Calculated properties

crystal & case & method & remark & quadrupole coupling C_Q of ⁶⁷Zn [MHz] \\
\hline
low-density amorphous structure of InGaZnO4 at 5.53 grams per cubic centimetre & Zn atom (bonded to 5 O at 1.95 to 2.20 Å), defect-free, quenched sample 5 & LAK on r2SCAN geometries & such values missed their lab check; a learned potential made the glass & -23.1 \\